Calculated properties

Compound  System  Functional  Remark  Molecular adsorption energy, E(surface + molecule) − E(surface) − E(molecule) [eV]
α-cristobalite SiO2(101) with 4.9 Si-H per nm²  (cyclopentadienyl)tris(dimethylamido)hafnium adsorbed, 1.63 nm² cell  HSE06-D3(BJ)//r2SCAN+rVV10  not checked against measurements  -0.77
clean TiN (100) facet  MoCl5 adsorbed on a full inhibitor layer of diethyl disulfide (bound by Et2S2 → 2 C2H5S*; 2.8 per nm²), less one molecule per cell,, 1.78 nm² of surface per supercell  rev-vdW-DF2//r2SCAN+rVV10  not checked against measurements; the adsorbed precursor is ionized, so this holds only at about one per cell  -1.45